Within HSE06, Sr8Bi3SbTe2 in P1 is found to have a calculated minimum direct band gap of 1.61 eV and a bandgap calculated with spin–orbit coupling (SOC) of 1.18 eV.
Zn4TcN5 in I-4 was studied in HSE06, where its calculated minimum direct band gap equals 1.98 eV, its bandgap calculated with spin–orbit coupling (SOC) equals 1.96 eV, its density equals 5.85 g/cc and its energy above the convex hull of competing phases equals 138 meV/atom.
Within r2SCAN, Hf3Re3N in Fd-3m is found to have an average volume per atom of 16.0 Å^3/atom.
the Na$_2$O (011) surface in No. 62 was studied in r2SCAN, where its γ$_{surf}$ equals 0.54 J/m².
H$_8$K$_2$Zn$_3$ in No. 100 was studied in DD-r2SCANH with spin-orbit coupling, where its calculated band gap equals 4.72 eV.
When AlO4W (C2/m) is measured, the density is 7.69 g/cm³ (single crystal). AlO$_4$W in No. 12 was studied in r2SCAN, where its density equals 7.69 g/cc, its energy above the convex hull of competing phases equals -16 meV/atom and its E$_{coh}$ equals 6.53 eV per atom.
Within r2SCAN, H at an interstitial site in MnP$_2$Zn$_2$ in No. 164 is found to have a V(host + one H atom) − V(host) of 7.4 Å^3 and a change in total magnetic moment of the cell on adding one H atom of 0.12 Bohr magnetons.
MgInAlSnSb4 in I-4 (no spin) was studied in r2SCAN+rVV10, where its density equals 4.86 g/cc and its E$_{coh}$ equals 3.04 eV per atom.
Ge$_2$Rh$_2$Sm in No. 129 was studied in r2SCAN, where its density equals 9.33 g/cc, its energy above the convex hull of competing phases equals 36 meV/atom and its DOS at E$_F$ equals 0.55 per eV per atom.
N$_2$NaV in No. 146 was studied in HSE06, where its calculated band gap equals 1.98 eV.
N$_3$Y$_2$Zr in No. 139 was studied in r2SCAN, where its bulk modulus equals 194 GPa.
Within r2SCAN+U+rVV10, β′-MoO$_3$ is found to have a total magnetic moment per atom of 0.00 μB per atom.
Within PBEsol, at the ground state's structure, La3Lu2Al3O12 in Ia-3d is found to have a Ce(III) 5d level depth below E$_C$ (est.) of 0.23 eV.
Within r2SCAN, Al$_6$P$_8$SiZn in No. 156 is found to have a calculated band gap of 1.15 eV.
N$_2$SrZr in No. 194 was studied in r2SCAN, where its density equals 5.93 g/cc and its E$_{coh}$ equals 5.83 eV per atom.
P on S's site in (S12)(CO2) in R-3m was studied in the study of a defect (r2SCAN+rVV10, against HSE06's band edges), where its defect formation energy at mid-gap under the most favorable growth conditions equals 3.21 eV.